Simulation summary

AgBiNCl (R3m), external pressure of 1 GPa | rev-vdW-DF2 | cell length a 3.617 angstrom | unit-cell edge length c 20.39 angstrom | mass density 7.897 g/cm³ | avg. NN distance r_NN 2.507 angstrom | distance from chlorine to the closest atom in its first coordination shell 2.698 angstrom | longest Cl bond length in the first coordination shell 2.698 angstrom
Y3Sc4GaN8 (Pmmm), -1% uniaxial deformation along [100] | GGA-PBEsol | cell length a 3.232 angstrom | b 6.501 angstrom | unit-cell edge length c 9.253 angstrom | mass density 5.367 g/cm³ | avg. NN distance r_NN 2.260 angstrom | distance from nitrogen to the closest atom in its first coordination shell 2.215 angstrom
rutile SnO2 (P42/mnm), +1% biaxial strain in the (001) plane | GGA-PBE | cell length a 4.880 angstrom | unit-cell edge length c 3.221 angstrom | mass density 6.524 g/cm³ | avg. NN distance r_NN 2.091 angstrom | distance from oxygen to the closest atom in its first coordination shell 2.091 angstrom | longest O bond length in the first coordination shell 2.117 angstrom; vs experiment: unstrained SnO2 (cassiterite, P42/mnm): density 6.993 g/cm³; unstrained SnO2 (rutile, P42/mnm): a = 4.737, c = 3.186 Å (298 K)
TiVO4 (Pmn21), +1% biaxial strain in the (001) plane | GGA-PBEsol | cell length a 2.903 angstrom | b 9.262 angstrom | unit-cell edge length c 4.511 angstrom | mass density 4.458 g/cm³ | avg. NN distance r_NN 1.903 angstrom | distance from titanium to the closest atom in its first coordination shell 1.921 angstrom